{"compound": "orthorhombic WAu2", "space_group": "Immm", "method": "PBEsol", "density ρ [g/cm^3]": 19.66, "mean nearest-neighbor separation [Å]": 2.777, "lattice parameter along the a axis [Å]": 2.831, "cell length b [Å]": 4.096, "c lattice constant [Å]": 8.419, "mean distance between the gold site and the 12 closest atoms [Å]": 2.847}
{"compound": "monoclinic Nb2Ru2CN", "space_group": "Pm", "method": "r2SCAN", "density ρ [g/cm^3]": 9.107, "mean nearest-neighbor separation [Å]": 2.043, "lattice parameter along the a axis [Å]": 4.900, "cell length b [Å]": 3.090, "c lattice constant [Å]": 5.386, "lattice parameter β (conventional cell) [°]": 112.2}
{"compound": "orthorhombic Hg3S2Te", "space_group": "Imm2", "method": "r2SCAN", "density ρ [g/cm^3]": 7.591, "mean nearest-neighbor separation [Å]": 2.613, "lattice parameter along the a axis [Å]": 4.349, "cell length b [Å]": 13.05, "c lattice constant [Å]": 6.115, "mean distance between the mercury site and the 4 closest atoms [Å]": 2.664}
{"compound": "tetragonal Ti3MoC2N2", "space_group": "P4mm", "method": "r2SCAN", "density ρ [g/cm^3]": 6.134, "mean nearest-neighbor separation [Å]": 2.118, "lattice parameter along the a axis [Å]": 3.031, "c lattice constant [Å]": 8.591, "mean distance between the molybdenum site and the 6 closest atoms [Å]": 2.162}
{"compound": "Cu2MgGeSe4", "space_group": "I-42m", "method": "r2SCAN", "density ρ [g/cm^3]": 4.955, "mean nearest-neighbor separation [Å]": 2.428, "lattice parameter along the a axis [Å]": 5.720, "c lattice constant [Å]": 11.06, "mean distance between the magnesium site and the 4 closest atoms [Å]": 2.590}
{"compound": "cubic MoNiCuAl", "space_group": "F-43m", "method": "r2SCAN", "density ρ [g/cm^3]": 7.810, "mean nearest-neighbor separation [Å]": 2.568, "lattice parameter along the a axis [Å]": 5.930, "mean distance between the molybdenum site and the 8 closest atoms [Å]": 2.568}
{"compound": "orthorhombic LiAgSe", "space_group": "Cmme", "method": "HSE06", "density ρ [g/cm^3]": 4.841, "mean nearest-neighbor separation [Å]": 2.531, "lattice parameter along the a axis [Å]": 6.228, "cell length b [Å]": 6.792, "c lattice constant [Å]": 6.284, "mean distance between the selenium site and the 6 closest atoms [Å]": 2.561}
{"compound": "orthorhombic ordered Ba0.5Sr0.5Si2", "space_group": "C2221", "method": "r2SCAN", "density ρ [g/cm^3]": 3.827, "mean nearest-neighbor separation [Å]": 2.708, "lattice parameter along the a axis [Å]": 9.357, "cell length b [Å]": 9.429, "c lattice constant [Å]": 6.636, "mean separation ⟨d⟩ between barium and its 8 closest neighbors [Å]": 3.371}
{"compound": "rhombohedral BaRh2Cd", "space_group": "R-3m", "method": "r2SCAN", "density ρ [g/cm^3]": 7.420, "mean nearest-neighbor separation [Å]": 2.733, "mean separation ⟨d⟩ between cadmium and its 6 closest neighbors [Å]": 2.690}
{"compound": "LiNa2AgI4", "space_group": "I-42m", "method": "r2SCAN", "density ρ [g/cm^3]": 3.563, "mean nearest-neighbor separation [Å]": 2.867, "lattice parameter along the a axis [Å]": 6.702, "c lattice constant [Å]": 13.87, "mean separation ⟨d⟩ between silver and its 4 closest neighbors [Å]": 2.872, "mean separation ⟨d⟩ between sodium and its 4 closest neighbors [Å]": 3.047}
{"compound": "cubic lithium rubidium sulfate", "space_group": "F-43m", "method": "HSE06", "density ρ [g/cm^3]": 2.739, "mean nearest-neighbor separation [Å]": 1.775, "lattice parameter along the a axis [Å]": 7.703, "mean distance between the rubidium site and the 16 closest atoms [Å]": 3.260}
{"compound": "monoclinic Na2LiTaO4", "space_group": "Cm", "method": "r2SCAN", "density ρ [g/cm^3]": 5.430, "mean nearest-neighbor separation [Å]": 2.045, "lattice parameter along the a axis [Å]": 10.53, "cell length b [Å]": 3.108, "c lattice constant [Å]": 5.688, "lattice parameter β (conventional cell) [°]": 101.8}